Simulation summary

| crystal | space group | theory | remark | bulk modulus K [GPa] |
|---|---|---|---|---|
| K2NaRhH6 | P-3m1 | BLYP | - | 13 |
| BeCu2SiTe4 | I-4 | PET-OMat-S (machine-learned potential) | - | 54 |
| Nb2AsP | Pc | PET-OMAD-S (machine-learned potential) | - | 167 |
| InAl5As4Bi2 | P3m1 | PBEsol | - | 56 |
| CuZn2AlTe4 | I-42m | PBEsol | - | 54 |
| ScBi2O4Br | P4/mmm | PET-MAD-S 1.6 (machine-learned potential) | - | 79 |
| Y3Pd2Zn | P4/mmm | PBEsol | - | 87 |
| Co2RuSn | Fm-3m | HSE12s | doubtful: the cell is unstable against strain in DFT | 131 |